First-principles data

Within DFT (PBE), GaIn<sub>2</sub>Sb<sub>3</sub> in I-4m2 is found to have an E<sub>f</sub> of -0.1 eV atom⁻¹.
NiSe in P6<sub>3</sub>/mmc (using the NiS cell parameters) was studied in PET-OMat-S (machine-learned potential), where its bulk elastic modulus equals 227 GPa.